Computed values

With HSE06 hybrid DFT, we obtain for wz-Al0.75Sc0.25N with a cation-site In concentration of 12.5% (stress-free, Al30Sc12In6N48 SQS supercell, one configuration) a c-axis longitudinal speed of sound under open-circuit conditions of 8.46 km s⁻¹.
With CCSD(T)//ωB97X-D3(BJ), we obtain for the gas-phase dissociative electron attachment e⁻ + InHEt → InEt⁻ + H (remark: not checked against measurements) a reaction threshold energy from thermochemistry at 0 K of 1.17 eV.
With optB88-vdW//rev-vdW-DF2, we obtain for the reaction C2H4* → 2 CH2* on Al/Ni-terminated NiAl(110) (remark: the same calculation in rev-vdW-DF2 missed its lab check) a forward activation barrier from the adsorbed reactant of 1.33 eV and an apparent activation energy relative to the gas-phase reactant of 0.89 eV.
With PBE0-D3(BJ) on r²SCAN+rVV10 geometries, we obtain for the reaction Ta-O + HF → Ta-F + H-O of one molecule with one Ta-O bond in a-Ta2O5 (at a typical Ta–O–Ta linkage of 145°, breaking bond 1.84 Å, target Ta bonded to 6 O, leaving O to 2 Ta) (remark: a learned potential made the glass) a calculated zone-center band gap of the bare supercell before adding the molecule of 5.52 eV and a calculated Γ-point band gap of the supercell in the pre-reaction complex of 5.52 eV.
With r2SCAN meta-GGA, we obtain for a Zn atom (bonded to 5 O; 2.60 Å from the defect) at interstitial H (charge +1; as a hydroxyl; nearest metals Zn at 2.5 Å, Zn at 2.6 Å, Zn at 2.6 Å, Zn at 2.9 Å and Zn at 3.0 Å) in a-InGaZnO (In:Ga:Zn = 1:1:2) (remark: such values missed their lab check; a learned potential made the glass; includes a lasting rearrangement of the glass) a ⁶⁷Zn quadrupole coupling constant (C_Q) of -27.1 MHz and a quadrupolar asymmetry parameter ηQ of 0.56.
Calculations on SiF3 adsorbed on Mo(110) with rev-vdW-DF2 yield a net Bader charge of the adsorbate of -0.60 e, a ΔΦ (after minus before adsorption) at one adsorbate per 1.12 nm² of 0.40 eV and a highest unscaled harmonic adsorbate frequency ω_max of 858 cm-1.
Calculations on interstitial N in diamond cubic Si (space group Fd-3m) (net spin 0 μB at charge +1 and 1 μB at charge 0) with DD-r²SCAN (remark: such values missed their lab check) yield a vertical emission energy for radiative capture of an electron by the defect in charge state +1 of 0.63 eV, a vertical defect-to-conduction-band transition energy, initial charge 0 of 0.89 eV, a vertical emission energy for radiative capture of a hole by the defect in charge state 0 of 0.26 eV and a Franck-Condon photoionization energy for hole release from charge +1 of 0.52 eV.
Calculations on gaseous Ag(Me-amd) (name: (N,N'-dimethylacetamidinato)silver) with ωB97M-V//ωB97X-D3(BJ) yield an Ag 5s character of the added electron's orbital after structural rearrangement of the anion of 78 %, a N 2p character of the added electron's orbital after structural rearrangement of the anion of 5 %, a portion of the attached electron's MO in the rearranged anion not spanned by the occupied free-atom shells of 12 % and a root-mean-square radius of the orbital occupied by the excess electron in the rearranged anion of 2.3 angstrom.
Calculations on Ru(chd)(CO)3 adsorbed on Ru(10-15) (chd: 1,3-cyclohexadiene) with r²SCAN+rVV10//rev-vdW-DF2 (remark: the same calculation in rev-vdW-DF2 missed its lab check on binding energies; some starts fell apart, so it may be short-lived) yield a ΔG_ads (harmonic approximation, 200 °C, 10 Pa) of -3.12 eV, a ΔG_ads (harmonic approximation, 300 °C, 10 Pa) of -2.77 eV and a ΔG_ads (harmonic approximation, 400 °C, 10 Pa) of -2.43 eV.
With HSE06 hybrid DFT, we obtain for a substitutional nitrogen impurity (N_O) in an amorphous oxide of In and Zn in the atomic ratio 1:3 (at an O site with original bond lengths of 1.98, 2.03 and 2.04 Å (Zn–O) and 2.06 Å (In–O)) (remark: a learned potential made the glass; not checked against measurements, and a related check on crystals missed; one site in one model) an E(+/-) - E_VBM of 1.41 eV.
Calculations on an O atom (bonded to 1 In and 2 Ga; 3.94 Å from the defect) at an O vacancy (charge +2; the missing O was bonded to 2 In and 1 Ga; nearest metals Ga at 2.2 Å, In at 2.5 Å, In at 2.6 Å, Ga at 3.1 Å and In at 3.4 Å) in a-InGaZnO (In:Ga:Zn = 1:4:1) with HSE06 on r²SCAN geometries (remark: such values missed their lab check; a learned potential made the glass) yield a ¹⁷O quadrupolar coupling constant C_Q of 5.32 MHz.
Calculations on Lu5Ir3 (space group P6_3/mcm) (r2SCAN-optimized geometry) with LAK + Boltzmann transport with a constant relaxation time (remark: the same calculation in r2SCAN missed its lab check on Hall coefficients for a constant mean free path; the mean Hall coefficient's sign depends on the scattering that is assumed; may not be converged) yield a low-field ordinary Hall constant at 295 K for a field applied along the a direction (positive if hole-like) of 1.19 ×10⁻¹⁰ m³/C, a low-field ordinary Hall coefficient RH at 295 K for B ∥ c of 1.71 ×10⁻¹⁰ m³/C and an ordinary ⟨RH⟩ (295 K, B → 0, orientation average) of 1.36 ×10⁻¹⁰ m³/C.
Calculations on a B-for-Ga substitution (BGa) in ZnInGaO4 (space group R3m) (ordered host, defect in charge state 0) with DFT (PBEsol) (remark: its small supercell probably lowers the symmetry) yield a d(B–O) to the closest O atom of 1.49 angstrom, a B–O stretching force constant for the nearest O atom of 8.2 eV/Å², a distance from B to each of its 2nd to 3rd closest O neighbors of 1.55 angstrom, a radial force constant kr between B and each of the 2nd to 3rd closest neighbouring O atoms of 2.8 eV/Å², a d(B–O) for the 4th nearest O atom of 1.55 angstrom and a k_stretch(B–O) for the 4th nearest O of 2.4 eV/Å².
With transition-state theory on r²SCAN+rVV10, we obtain for one Kr atom in amorphous silicon oxycarbide with 9% C and no H (modelled as Si42C10O64) (at one cell's bottleneck, in a ring of 6 Si, 1 C and 5 O atoms, centred 1.8 Å from the nearest atom of the undisturbed glass, closest contact Kr to O 2.51 Å) (remark: not checked against measurements; the glass is a bond-switching model; may hold only below about 10^4 Pa; uncertain by an order of magnitude or more; a real film may be far more permeable) a log_10 of the 25 °C dilute-gas permeability through that cell, expressed in mol s⁻¹ m⁻¹ Pa⁻¹ of -84.8.
Calculations on substitutional Au (Rh site) at the 1/2⟨110⟩ dislocation of 60° character in Rh (space group Fm-3m) (1/2⟨110⟩(111) slip system, dislocation line along ⟨110⟩, one defect every 8.0 Å along the dislocation) with DFT (PBEsol) yield a dNN(Au) in the bulk of 2.71 angstrom and a Löwdin atomic charge on Au (bulk) of 0.51 e.
With r²SCAN+rVV10, we obtain for the reaction [C2H3O2]* + AlMe3 → Me* + [C2H3O2]AlMe2 (AlMe3 = trimethylaluminium) at a full inhibitor layer of acetic acid (bound by AcOH + OH* → C2H3O2* + H2O; 3.4 per nm²), less one molecule per cell, on amorphous SiO2 with 4.1 OH per nm² (1.45 nm² cell) (remark: not checked against measurements; from a constrained structure, not a true saddle; one patch of a glass that a learned potential made; the slab has a lower form) an ETS − E(separated reactants) of -0.02 eV and a transition-state energy relative to the adsorbed state of 1.12 eV.
With optB88-vdW//rev-vdW-DF2, we obtain for Ta(CH3)I4(a) → TaI4(a) + CH3(a) at the Al-terminated Al3Ta(110) surface (remark: the same calculation in rev-vdW-DF2 missed its lab check) a forward activation barrier from the adsorbed reactant of 0.29 eV.
With ωB97M-V/SMD//B3LYP-D4, we obtain for the first intermediate in the aqueous cleavage of the Si-Si bond of Si(SiH3)(OH)2-SiH3 (a cluster model of silicon) by F⁻ (3 further explicit waters, etchant at 1 mol/L, associative path; at this point: adduct) a Wiberg bond index of the Si–Si bond to the leaving group of 0.90, an IAO partial charge of the central Si of 1.15 e, a net atomic charge of the leaving Si from IAO population analysis of 0.29 e and a Si-F WBO (newly formed bond) of 0.40.
With DFT (PBEsol), we obtain for the Mo adatom on pseudomorphic 2 ML Cu/Ir(111) (remark: not checked against measurements; the adatom is metastable, as it's lower once it enters or rearranges the surface; functionals disagree on its spin; the added element's arrangement is assumed) a minimum activation energy for surface diffusion by hopping of 0.369 eV.
With rev-vdW-DF2, we obtain for Ni(Me-amd)2 adsorbed on Ni-terminated δ-Ni2Si(100) (axes b < a < c) precovered with 6.4 CH3 per nm² (1.57 nm² cell, Me-amd: N,N'-dimethylacetamidinate) (remark: the surface itself rearranges; the layer rearranges into a higher form than its reference, and a lower one may exist) a nearest-neighbour Ni_ads–Si_surf distance of 2.27 angstrom, a d_min(Ni_ads-Ni_surf) of 2.37 angstrom, a nearest-neighbour N_ads–Ni_surf distance of 1.95 angstrom, a longest Ni–N bond in the adsorbed species of 1.98 angstrom, a longest C–N bond in the adsorbed species of 1.46 angstrom and a C-C bond length of the adsorbed species of 1.51 angstrom.
With a collision-limit estimate on ωB97M(2)//PBE0-D3(BJ), we obtain for the gas-phase reaction AuMe(PMe3) → AuMe + PMe3 (remark: not checked against measurements) a log10 of an upper bound on the high-pressure rate constant in s⁻¹ at 200 °C of -4.3, a log10 of an upper bound on the high-pressure rate constant in s⁻¹ at 300 °C of -0.5 and a log10 of an upper bound on the high-pressure rate constant in s⁻¹ at 400 °C of 2.2.
With DFT (PBEsol), we obtain for RP Sr2TiO4 (+0.5% biaxially strained (001) film, I4/mmm structure, axes as in the high-symmetry RP parent cell, a ≤ b) (remark: the same calculation in r2SCAN+rVV10 missed its lab check; r2SCAN+rVV10 missed a lab check of how strain shifts anatase's soft mode) a soft-mode frequency along the a axis of 108 cm-1, a soft-mode frequency (E ∥ b) of 108 cm-1, a c-axis soft-mode frequency of 212 cm-1, a relative contribution of the soft mode to the lattice dielectric constant along a of 0.88, a b-axis soft-mode contribution normalized to the b-axis ionic dielectric constant of 0.88 and a soft-mode dielectric strength normalised to the sum over all polar phonons (E ∥ c) of 0.32.
Calculations on S on O's site in bixbyite In2O3 (space group Ia-3) (net spin 1 μB at charge +1 and 0 μB at charge 0) with r2SCAN meta-GGA (remark: one charge is never the lowest (negative U); the host also self-traps holes; from an extrapolated curve; such barriers missed their lab check, and real ones can be far lower) yield a height of the crossing point above the initial-state minimum in the configuration coordinate diagram, hole capture at q = 0 of 0.02 eV and a Marcus barrier height for hole trapping at the defect with charge 0 of 0.04 eV.
With detailed balance with unit sticking on RPBE//rev-vdW-DF2, we obtain for chd adsorbed on Al-terminated RuAl(100) (chd: 1,3-cyclohexadiene) (remark: the same calculation in rev-vdW-DF2 missed its lab check on binding energies) a log10 of the rate constant for desorption in s⁻¹ at 200 °C of 10.9, a log10 of the rate constant for desorption in s⁻¹ at 300 °C of 12.2 and a log10 of the rate constant for desorption in s⁻¹ at 400 °C of 13.0.